- cubic SrHfO3: r2SCAN VB1–VB2 splitting 0.00 eV
- ZrSn3 (space group Cmcm): r2SCAN elastic modulus c44 42.9 GPa, elastic modulus c55 62.9 GPa, elastic modulus c66 35.2 GPa
- CuPd2Te4 (space group C2/m): r2SCAN (remark: metallic, and in good metals electrons carry most of the heat) K/G 3.09, longitudinal sound velocity 3.55 km s⁻¹, S-wave velocity VS 1.69 km s⁻¹, average sound speed v_avg 1.90 km s⁻¹, θD 199 K, minimum lattice thermal conductivity κ_min 0.48 W m⁻¹ K⁻¹
- Ca2Pd6Ge (space group No. 164): r2SCAN theoretical band gap Eg 0.00 eV
- La3Mg2Pd2Si4 (space group No. 71): r2SCAN E_form -0.82 eV/atom
- zinc-blende CuBr: r2SCAN Cu–Br nearest-neighbor distance 2.45 Å
- Mg2RhAu5 (space group No. 55): r2SCAN free-carrier plasma energy without interband screening 4.09 eV, minimum Drude plasma frequency over polarization directions 3.77 eV, plasmonic figure of merit −ε′/ε″ at 633 nm 0.34, solar absorptance αs (opaque) 34 %, visible light transmittance of a 10 nm film 22 %, energy width ΔE of the hyperbolic window 0.00 eV
- SrYAuSe2S (space group No. 63): r2SCAN mh* along a 0.29 m_0, m*h,b 1.1 m_0, hole effective mass along the c axis 1.3 m_0
- Nd2GeB2O8 (space group Pbcn): r2SCAN shifted to the HSE06 gap n (E ∥ a, λ = 589 nm) 1.89, RI at 589 nm (along b) 1.84, refractive index along the c axis at 589 nm 1.84
- Sr4Ag2Ga (space group R-3m): r2SCAN average volume per atom 33.6 A^3/atom
- Y2InGe2 (space group No. 65): r2SCAN Ge 4s PDOS per atom integrated over occupied states 1.3, centroid of the occupied Ge 4s PDOS (EF = 0) -9.22 eV, Ge 4p PDOS per atom integrated over occupied states 2.9, centroid of the occupied Ge 4p PDOS (EF = 0) -3.54 eV
- MgTa3B8 (space group P6/mmm): r2SCAN shear modulus 203 GPa, Young's modulus 479 GPa, Poisson's ratio 0.18, density ρ 9.78 g/cm^3, bulk modulus under hydrostatic loading 248 GPa, A^U 0.29
- Ba3Sc2S6 (space group No. 139): r2SCAN+rVV10 shifted to the HSE06 gap long-wavelength index of refraction 2.30, ε∞ 5.28, index of refraction at 589 nm 2.45, birefringence Δn at long wavelengths 0.050, Δn(589 nm) 0.093, lowest photon energy with direct absorption coefficient α_dir ≥ 1 μm⁻¹ 2.85 eV
- YPt3Ga2 (space group No. 191): r2SCAN N(EF) with SOC 0.31 per eV per atom
- Na4Au2BiAs (space group Amm2): r2SCAN shifted to the HSE06 gap theoretical absorption edge offset above Eg 0.25 eV, lowest photon energy with direct absorption coefficient α_dir ≥ 10 μm⁻¹ 1.13 eV, direct absorption coefficient at 589 nm 37 per μm, ideal solar cell efficiency for a 0.5 μm thick absorber with direct absorption only 21.0 %
- CoInTaS3 (space group No. 11): r2SCAN elastic modulus c11 49.4 GPa, elastic modulus c12 14.7 GPa, elastic modulus c13 25.6 GPa, elastic modulus c22 127 GPa, elastic modulus c23 31.1 GPa, elastic modulus c33 107 GPa